DFT results

Crystal, System, Method, Remark, Energy relative to the wurtzite phase [meV per formula unit]
layered hexagonal (held flat) ZnO with Sr on 8.33% of the cation sites, "stress-free, one quasi-random Zn44Sr4O48 cell", r2SCAN, not checked against measurements, 127.7
ZB ZnO containing 33.3% beryllium (cation basis), "zero external stress, random alloy modelled by one Zn32Be16O48 SQS", r2SCAN, not checked against measurements, 3.4
zinc blende GaN with Ca on 4.17% of the cation sites and Hf on 4.17% of the cation sites, "stress-free, one quasi-random Ga44Ca2Hf2N48 cell", PBEsol, not checked against measurements, 30.5
rs-GaN with 12.5 cation% Zn and 12.5 cation% Si, "zero external stress, random alloy modelled by one Ga36Zn6Si6N48 SQS", HSE06 on r2SCAN+rVV10 geometries, the same calculation in r2SCAN+rVV10 missed its lab check, 874.8
ZB ZnO containing 8.33% magnesium (cation basis), "zero external stress, random alloy modelled by one Zn44Mg4O48 SQS", HSE06 on r2SCAN+rVV10 geometries, not checked against measurements, 25.2
zinc blende Al0.67Sc0.33N with Mg on 2.08% of the cation sites and O on 2.08% of the anion sites, "stress-free, one quasi-random Al31Sc16MgN47O cell", r2SCAN+rVV10, not checked against measurements, 108.0
ZB Al0.67Sc0.33N containing 8.33% boron (cation basis), "zero external stress, random alloy modelled by one Al28Sc16B4N48 SQS", r2SCAN, not checked against measurements, 118.5
ZB AlN containing 8.33% indium (cation basis), "zero external stress, random alloy modelled by one Al44In4N48 SQS", r2SCAN, not checked against measurements, 26.9
"Ga-substituted Al0.67Sc0.33N in the layered hexagonal phase, kept flat, with Ga at 50% cation-site occupancy", "zero external stress, random alloy modelled by one Ga24Sc16Al8N48 SQS", LDA, not checked against measurements, 155.6
rs-GaN with 16.7 cation% Mg and 16.7 cation% Si, "zero external stress, random alloy modelled by one Ga32Mg8Si8N48 SQS", PBEsol, the same calculation in r2SCAN+rVV10 missed its lab check, 614.6
zinc blende ZnO with uncompensated vacancies on 6.25% of the O sites, "Zn48O45 supercell, cell shape and volume relaxed to zero stress", r2SCAN, not checked against measurements, 17.0
"Mg-doped Al0.67Sc0.33N in the planar-constrained layered hexagonal phase (18.8% cation substitution, compensating vacancies at 6.25% of N sites)", "zero external stress, random alloy modelled by one Al23Sc16Mg9N45 SQS", HSE06 on r2SCAN+rVV10 geometries, not checked against measurements, -22.2
ZB GaN containing 29.2% scandium (cation basis), "zero external stress, random alloy modelled by one Ga34Sc14N48 SQS", LDA, not checked against measurements, 51.1
"Ca-substituted ZnO in the layered hexagonal phase, kept flat, with Ca at 25% cation-site occupancy", "zero external stress, random alloy modelled by one Zn36Ca12O48 SQS", LDA, not checked against measurements, 76.2
layered hexagonal (held flat) GaN with Er on 8.33% of the cation sites, "stress-free, one quasi-random Ga44Er4N48 cell", LDA, not checked against measurements, 408.3
Si-doped rocksalt Al0.67Sc0.33N with Si on 6.25% of cation sites and charge-compensating cation vacancies on 2.08%, "zero external stress, random alloy modelled by one Al28Sc16Si3N48 SQS", r2SCAN+rVV10, this method missed its lab check, 132.1
rs-GaN with 12.5 cation% Zn and 4.17 cation% Mo, "zero external stress, random alloy modelled by one Ga40Zn6Mo2N48 SQS", PBEsol, the same calculation in r2SCAN+rVV10 missed its lab check, 710.9
layered hexagonal (held flat) AlN with Yb on 16.7% of the cation sites, "stress-free, one quasi-random Al40Yb8N48 cell", LDA, not checked against measurements, 170.1
layered hexagonal (held flat) Al0.75Sc0.25N with Mg on 6.25% of the cation sites and compensating vacancies on 2.08% of the N sites, "stress-free, one quasi-random Al33Sc12Mg3N47 cell", r2SCAN, not checked against measurements, 91.2
B3-type AlN with cation-site occupancies of 12.5% Ca and 12.5% Hf, "zero external stress, random alloy modelled by one Al36Ca6Hf6N48 SQS", r2SCAN+rVV10, not checked against measurements, 74.8
rock salt ZnO with Be on 16.7% of the cation sites, "stress-free, one quasi-random Zn40Be8O48 cell", r2SCAN, the same calculation in r2SCAN+rVV10 missed its lab check, 295.4
rs-Al0.75Sc0.25N with 2.08 cation% Ca and 2.08 cation% Zr, "zero external stress, random alloy modelled by one Al34Sc12ZrCaN48 SQS", LDA, the same calculation in r2SCAN+rVV10 missed its lab check, 62.6
"Y-substituted GaN in the layered hexagonal phase, kept flat, with Y at 25% cation-site occupancy", "zero external stress, random alloy modelled by one Ga36Y12N48 SQS", PBEsol, not checked against measurements, 283.6
"layered hexagonal AlN co-doped with 25 cat% Ca and 12.5 cat% Ta, held flat", "zero external stress, random alloy modelled by one Al30Ca12Ta6N48 SQS", r2SCAN+rVV10, not checked against measurements, 157.5
rock salt AlN with Lu on 16.7% of the cation sites, "stress-free, one quasi-random Al40Lu8N48 cell", HSE06 on r2SCAN+rVV10 geometries, the same calculation in r2SCAN+rVV10 missed its lab check, 321.5
layered hexagonal (held flat) GaN with Zn on 12.5% of the cation sites and Ti on 12.5% of the cation sites, "stress-free, one quasi-random Ga36Zn6Ti6N48 cell", LDA, not checked against measurements, 320.9
rock salt GaN with Mg on 12.5% of the cation sites and Ti on 12.5% of the cation sites, "stress-free, one quasi-random Ga36Mg6Ti6N48 cell", HSE06 on r2SCAN+rVV10 geometries, the same calculation in r2SCAN+rVV10 missed its lab check, 592.7
layered hexagonal (held flat) Al0.67Sc0.33N with P on 8.33% of the anion sites, "zero external stress, random alloy modelled by one Al32Sc16P4N44 SQS", r2SCAN, not checked against measurements, 201.1
B3 (zinc blende) Al0.67Sc0.33N substitutionally doped with 2.08 cation% Ca and 2.08 anion% O, "zero external stress, random alloy modelled by one Al31Sc16CaN47O SQS", PBEsol, not checked against measurements, 110.7
"Be-doped Al0.75Sc0.25N in the planar-constrained layered hexagonal phase (18.8% cation substitution, compensating vacancies at 6.25% of N sites)", "zero external stress, random alloy modelled by one Al27Sc12Be9N45 SQS", r2SCAN+rVV10, not checked against measurements, 78.1
"layered hexagonal AlN co-doped with 4.17 cat% Be and 4.17 cat% Hf, held flat", "zero external stress, random alloy modelled by one Al44Be2Hf2N48 SQS", r2SCAN+rVV10, not checked against measurements, 199.9
zinc blende GaN with B on 20.8% of the cation sites, "stress-free, one quasi-random Ga38B10N48 cell", HSE06 on r2SCAN+rVV10 geometries, not checked against measurements, 34.5